Computed values

formula; space group; functional; result
CrTaS4; P2/m; r2SCAN+rVV10; "elastic constant C44 7.3 GPa; elastic constant C55 4.8 GPa; elastic constant C66 56.9 GPa; elastic constant C15 0.2 GPa; elastic constant C25 -1.6 GPa; elastic constant C35 0.1 GPa"
Ca2InBiAs; P2_1/m; r2SCAN+rVV10; elastic constant C46 0.0 GPa
PtC8H12S4; P-1; r2SCAN+rVV10; "elastic constant C24 9.6 GPa; elastic constant C25 -3.8 GPa; elastic constant C26 -8.3 GPa; elastic constant C34 0.9 GPa; elastic constant C35 -0.4 GPa; elastic constant C36 0.3 GPa"
CuCoF6; P-1; r2SCAN+U; "elastic constant C45 -3.6 GPa; elastic constant C46 -0.1 GPa; elastic constant C56 -27.7 GPa"
RhZnGa4; I4/mcm; DFT-r2SCAN; "elastic constant C11 137 GPa; elastic constant C12 73.1 GPa; elastic constant C13 71.1 GPa; elastic constant C33 216 GPa; elastic constant C44 9.9 GPa; elastic constant C66 28.4 GPa"
MgRuIrSb; F-43m; DFT-r2SCAN; "elastic constant C11 301 GPa; elastic constant C12 130 GPa; elastic constant C44 97.7 GPa"
MgAg2Au8; C2/m; DFT-r2SCAN; "elastic constant C11 174 GPa; elastic constant C12 124 GPa; elastic constant C13 104 GPa; elastic constant C22 161 GPa; elastic constant C23 122 GPa; elastic constant C33 177 GPa"
(H3O)F; Pnma; r2SCAN+rVV10; "elastic constant C11 18.6 GPa; elastic constant C12 9.0 GPa; elastic constant C13 10.1 GPa; elastic constant C22 88.5 GPa; elastic constant C23 29.0 GPa; elastic constant C33 31.5 GPa"
Sc5Si4; Pnma; DFT-r2SCAN; "elastic constant C11 173 GPa; elastic constant C12 46.1 GPa; elastic constant C13 56.2 GPa; elastic constant C22 173 GPa; elastic constant C23 60.7 GPa; elastic constant C33 173 GPa"
VNi3Rh; Cm; DFT-r2SCAN; elastic constant C46 0.4 GPa
CaNi4SbP2; P4/mmm; DFT-r2SCAN; "elastic constant C11 202 GPa; elastic constant C12 60.8 GPa; elastic constant C13 108 GPa; elastic constant C33 142 GPa; elastic constant C44 73.8 GPa; elastic constant C66 27.9 GPa"
Ca2HfS4; Cmmm; DFT-r2SCAN; "elastic constant C11 75.2 GPa; elastic constant C12 24.6 GPa; elastic constant C13 30.2 GPa; elastic constant C22 99.7 GPa; elastic constant C23 19.9 GPa; elastic constant C33 121 GPa"